AbA-BcB-AbA-stacked MoSe2/WSe2/MoSe2 heterotrilayer, site letters run upward, cations lowercase and anions uppercase, layers constrained to equal in-plane lattice constants | r2SCAN+rVV10 (remark: not checked against measurements) | interlayer electron transfer from layer 1 up to layer 2: 0.32 ×10¹² cm⁻² | interlayer electron transfer from layer 2 up to layer 3: -0.32 ×10¹² cm⁻²